DFT results

ωB97M-V/SMD//B3LYP-D4 with no outer waters run on [Hf(NH3)(OH)4(H2O)] in water, six-coordinate, distorted octahedral, singlet spin state finished: Wiberg bond index (WBI) for Hf–N(ammonia) = 0.32, minimum Hf–OH Wiberg bond order = 0.75, largest Hf–hydroxide Wiberg bond order = 0.83, Wiberg bond index between hafnium and the aqua ligand = 0.28